Computed values

At the DFT (PBEsol) level, Ag2 Hg1 S3 Sn1 Te1 [Cm, No. 8] shows a calculated VBM–CBM gap of 0.00 eV. According to HSE12, Se1 Te5 Ti2 W1 [Cm, No. 8] has a calculated VBM–CBM gap of 0.00 eV. At the SOGGA11 level, Al2 I6 Sn1 [R3, No. 146] shows a calculated VBM–CBM gap of 2.45 eV. At the HISS+SOC level, Cr5 W1 [P-1, No. 2] shows a calculated VBM–CBM gap of 0.00 eV. At the DFT (PBEsol) level, a (11-20) slab of ordered Zr0.5Ti0.5C [R-3m, No. 166] (6.4 Å thick) shows a calculated VBM–CBM gap of 0.00 eV. At the HSE12s level, the (11-20) surface of HgZn3STe3 [P3m1] (4.2 Å film) shows a calculated VBM–CBM gap of 3.19 eV. At the SG4 level, O1 Sc3 [R-3c, No. 167] shows a calculated VBM–CBM gap of 0.00 eV. At the r2SCAN+rVV10 level, Co2 Fe3 Ge3 Ni1 [Amm2, No. 38] shows a calculated VBM–CBM gap of 0.00 eV.